Computed values

Q: What does r2SCAN+rVV10 give for a BiOF(001) (P4/nmm)/SrTa2O6(001) (Pnma) junction?
A: The work of separation is 0.989 J/m², the shortest distance across is 2.14 Å and the interface dipole is -0.248 eV.

Task: estimate the r2SCAN+rVV10 result for a CsF(100) (Fm-3m)/MoSe2(0001) (P63/mmc) junction.
Answer: work of separation 0.247 J/m², shortest distance across 3.77 Å and interface dipole -0.137 eV

Q: What does r2SCAN+rVV10 give for Pm-3m CuAu3(110) on F-43m InP(110) (remark: this method failed a lab check: work of separation)?
A: The work of separation is 1.70 J/m².

Q: What does r2SCAN+rVV10 give for Pm-3m CsCl(110) on P-421m BaS3(001)?
A: The work of separation is 0.165 J/m², the shortest distance across is 3.52 Å and the interface dipole is -0.210 eV.

Task: estimate the r2SCAN+rVV10 result for a NaCl(100) (Fm-3m)/Si(100) (Fd-3m) junction.
Answer: work of separation 0.325 J/m², shortest distance across 2.88 Å and interface dipole -1.77 eV

Task: estimate the r2SCAN+rVV10 result for a V(110) (Im-3m)/BaTiO3(100) (Amm2) junction, coincidence cell 2 (remark: this method failed a lab check: work of separation).
Answer: work of separation 3.21 J/m²

Q: What does r2SCAN+rVV10 give for a BaF2(111) (Fm-3m)/KF(100) (Fm-3m) junction?
A: The work of separation is 0.394 J/m², the shortest distance across is 2.55 Å and the interface dipole is 0.931 eV.

Q: What does r2SCAN+rVV10 give for a RbLuS2(10-11) (R-3m)/Cu3AsS4(110) (Pmn21) junction?
A: The work of separation is 0.539 J/m², the shortest distance across is 2.24 Å and the interface dipole is -1.53 eV.

Task: estimate the r2SCAN+rVV10 result for a ScBO3(10-11) (R-3c)/TiO2(101) (P42/mnm) junction, coincidence cell 2.
Answer: work of separation 1.23 J/m², shortest distance across 1.87 Å and interface dipole 0.0299 eV

Q: What does r2SCAN+rVV10 give for I4/mcm Mo2B(211) on Pmmn Ag3Sn(100)?
A: The work of separation is 2.83 J/m², the shortest distance across is 2.23 Å and the contact potential is 0.150 eV.

Q: What does r2SCAN+rVV10 give for a TiSi2(001) (Fddd)/Cu(111) (Fm-3m) junction, coincidence cell 2?
A: The work of separation is 2.87 J/m², the shortest distance across is 2.31 Å and the contact potential is -1.15 eV.

Q: What does r2SCAN+rVV10 give for a Sn(101) (I41/amd)/PtSb(10-10) (P63/mmc) junction, coincidence cell 3?
A: The work of separation is 1.29 J/m², the shortest distance across is 2.75 Å and the contact potential is -0.534 eV.